Simulation summary

When the reaction SiHCl3(g) → SiHCl2* + Cl* (dissociative adsorption) at the two atoms of one dimer (bare Ge and bare Ge) on otherwise H-covered Si0.5Ge0.5(001)-2×1, strained to the lattice of Si (−2.0%) (2.36 nm² cell) is calculated with r2SCAN+rVV10 (remark: one random arrangement of the alloy), the d(Si-Ge) of the new bond, product is 2.37 Å and the d(Cl-Ge) of the new bond, product is 2.19 Å.
We ran r2SCAN+rVV10 on the reaction SiH2(g) → SiH2* (addition to dangling bonds; the Si atom bridges the two sites) at neighbouring atoms of two dimers in one row (bare Ge and bare Ge) on clean Ge(001)-(2×1) (2.56 nm² simulation cell) and found that its r(Si-Ge) of the shorter of the two newly formed bonds in the final state is 2.46 Å and its larger of the two new silicon–germanium bond lengths in the product structure is 2.47 Å.